DFT results

intermetallic Pd2Au7CuSn6 (space group Pm, monoclinic), Li_Au center (site 6 of 7), 1 in every 14 substituted by hybrid DFT (HSE06) -> near-Fermi-level density of states (DOS, window half-width ≈ 0.4 eV) 0.291 states/eV per atom
Pb3Zr2TiO9 (lead zirconium titanium oxide) (space group Amm2, orthorhombic), V_Pb[0] center (site 2 of 2), simulation box of 30 atoms by DFT-PBEsol -> calculated widest gap in the density of states around E_F 3.051 eV, calculated electronic gap between occupied and empty levels 0.000 eV
IrCo (space group P-3m1), (10-10) surface, 9.2 Å film by DFT (LDA) -> near-Fermi-level density of states (DOS, window half-width ≈ 0.2 eV) 1.430 states/eV per atom, electron spin polarization in an energy window around E_F -21.64 %, largest single-site spin moment (m_max) 1.725 μB
As2Se3, Si substituting for As (6-fold site) in a sheet, 25% Si by DFT-PBEsol (remark: doubtful) -> E_vac − E_F 4.30 eV
intermetallic VCuAl, (001)-oriented slab, about 8 Å thick, with gold in place of the outermost copper by HISS -> E_vac − E_F 5.04 eV
ZrSb (zirconium antimonide) (space group Cmcm, orthorhombic), (010) surface plane, t_film = 10.4 Å by HISS -> E_vac − E_F 4.67 eV
ScIn2Ga2N5 (space group R3m), neutral F interstitial, 30-atom cell, from the pure elements by SevenNet-0 (machine-learned potential) -> defect formation energy -0.87 eV
CoTi2Si2 (cobalt titanium silicide) (space group P4/mbm, tetragonal), (100) surface plane, t_film = 5.9 Å by DFT-PBEsol -> surface energy 2.56 J/m²